MgNbPd6 intermetallic [Fm-3m, no. 225] by r2SCAN, for the best-conducting or the mean polarisation (remark: above a zero of ε1 at 0.57 eV that is too damped to count) → energy ħω_pl of the lowest plasma resonance (highest-conductivity or mean polarisation) 9.72 eV
Ti4Ni4Si7 [I4/mmm] by r2SCAN, for the best-conducting or the mean polarisation (remark: above a zero of ε1 at 1.12 eV that is too damped to count) → energy ħω_pl of the lowest plasma resonance (highest-conductivity or mean polarisation) 20.58 eV
Nb6GeC3 [P21/m] by r2SCAN, for the best-conducting or the mean polarisation (remark: above a zero of ε1 at 1.08 eV that is too damped to count) → energy ħω_pl of the lowest plasma resonance (highest-conductivity or mean polarisation) 21.41 eV
zirconium titanium carbide Zr2TiC3 [P-3m1, no. 164] by r2SCAN, for the best-conducting or the mean polarisation (remark: above a zero of ε1 at 0.89 eV that is too damped to count) → energy ħω_pl of the lowest plasma resonance (highest-conductivity or mean polarisation) 16.79 eV
Ba3Al5 intermetallic [P63/mmc, no. 194] by r2SCAN, for the best-conducting or the mean polarisation (remark: above a zero of ε1 at 0.51 eV that is too damped to count) → energy ħω_pl of the lowest plasma resonance (highest-conductivity or mean polarisation) 10.34 eV
TaV4H4 [I4/m] by r2SCAN+rVV10, for the best-conducting or the mean polarisation (remark: above a zero of ε1 at 0.82 eV that is too damped to count) → energy ħω_pl of the lowest plasma resonance (highest-conductivity or mean polarisation) 22.66 eV
ScAu2 intermetallic [I4/mmm, no. 139] by r2SCAN, for the best-conducting or the mean polarisation (remark: above a zero of ε1 at 1.03 eV that is too damped to count) → energy ħω_pl of the lowest plasma resonance (highest-conductivity or mean polarisation) 11.40 eV
Ca7O2Sb3 [Cmmm, no. 65] by r2SCAN, for the best-conducting or the mean polarisation (remark: above a zero of ε1 at 1.21 eV that is too damped to count) → energy ħω_pl of the lowest plasma resonance (highest-conductivity or mean polarisation) 9.15 eV